Calculated properties

With rev-vdW-DF2//r2SCAN+rVV10, we obtain for the reaction Si3H8(g) → Si2H5* + SiH3* (dissociative adsorption) at neighbouring atoms of two dimers in one row (bare Si and bare Si) on otherwise H-covered Si(001)-2×1 (2.36 nm² cell) (remark: r2SCAN+rVV10 missed its lab check on barriers) an activation energy with respect to the adsorbed reactant of 0.15 eV, a transition-state energy relative to the separated reactants of -0.42 eV, a reverse barrier height Eb,rev of 2.42 eV and an overall reaction barrier, maximum energy rise from any state to a subsequent state of 0.15 eV.
Calculations on the etch step (*Ge)2(*SiH)GeH + HCl(g) → (*Ge)2(*SiH)GeCl + H2(g) (HCl replacing H) on Si0.5Ge0.5(100)-(2×1) with one H per dimer atom (1.22 nm² surface cell) with HSE06-D3(BJ)//r2SCAN+rVV10 (remark: r2SCAN+rVV10 missed its lab check on barriers; one random arrangement of the alloy) yield a reaction barrier with respect to the adsorbed reactant of 1.21 eV, a transition-state energy relative to the separated reactants of 0.97 eV, a backward barrier from the adsorbed product state of 1.70 eV and an overall barrier height with desorption, max(Ej − Ei) for state j after state i of 1.21 eV.